compound	space group	method	result
As2O6ThTl2	C2/m	r2SCAN+rVV10	in-plane electron mass 0.86 m_0; electron DOS effective mass 3.2 m_0; effective density of states in the conduction band at 300 K 1.4e+20 cm⁻³; splitting between the lowest and second-lowest conduction bands 0.61 eV; effective mass of holes 0.79 m_0; hole eff. mass (in-plane) 1.1 m_0
Cu4Ge3O12Si	Pmm2	r2SCAN+rVV10	in-plane electron mass 3.0 m_0; electron DOS effective mass 8.4 m_0; effective density of states in the conduction band at 300 K 6.1e+20 cm⁻³; splitting between the lowest CB and the next like-spin CB 0.00 eV; effective mass of holes 4.2 m_0; hole eff. mass (in-plane) 4.0 m_0
Br6PaSr	C2/c	r2SCAN+rVV10	in-plane electron mass 48 m_0; electron DOS effective mass 19 m_0; effective density of states in the conduction band at 300 K 2.1e+21 cm⁻³; splitting between the lowest CB and the next like-spin CB 0.00 eV; absolute energy difference between the majority- and minority-spin conduction band edges 0.41 eV; density-of-states mass md* for holes 23 m_0
HMoO2	P2_1/m	r2SCAN+U+rVV10	in-plane electron mass 1.1 m_0; electron DOS effective mass 3.2 m_0; effective density of states in the conduction band at 300 K 1.4e+20 cm⁻³; splitting between the lowest CB and the next like-spin CB 0.02 eV; effective mass of holes 1.6 m_0; hole eff. mass (in-plane) 1.6 m_0